First-principles data

With r²SCAN, we obtain for Mn4FeRh7Si4 (P-43m) (remark: doubtful: it includes the strain energy of another functional's geometry) a ΔE<sub>mix</sub> vs. Fm-3m MnFe<sub>2</sub>Si and Fm-3m MnRh<sub>2</sub>Si of -25.07 meV/atom.